Simulation summary

Task: estimate the r²SCAN+rVV10 result for Tl3AgPu2Se6 (#12).
Answer: principal EFG component Vzz at the Ag site 1.95 ×10²¹ V/m² and electric field gradient asymmetry η at the silver nucleus 0.71

Task: estimate the r²SCAN+rVV10 result for Na3PaGe2Te6 (#12).
Answer: average QTAIM charge of Na 0.85 e, average QTAIM charge of Pa 1.90 e, average QTAIM charge of Ge 0.54 e and average QTAIM charge of Te -0.92 e

Task: estimate the r²SCAN+rVV10 result for LaInTe2 (#166).
Answer: pressure derivative of the band gap -216 meV/GPa, calculated volume deformation potential of the band gap aV 6.55 eV, calculated direct-gap volume deformation potential aV 3.95 eV and bulk modulus B 30.3 GPa

Task: estimate the r2SCAN result for Er2CdGe2 (#127).
Answer: volume per atom 22 Å3/atom